DFT results

Formula	Symmetry	Functional	Real part ε1 of the complex permittivity for 633 nm light	Imaginary part of the dielectric constant at a wavelength of 633 nm
Ag2ZnIn	P4mm	DFT (r2SCAN)	-17	17
Sr3Ni4Ga2	C2/m	DFT (r2SCAN)	-3.6	12
BaSrAuAl	R3m, #160	r²SCAN+rVV10	-7.3	9.1
Sr2NiSn8	P4/mmm, #123	DFT (r2SCAN)	-23	23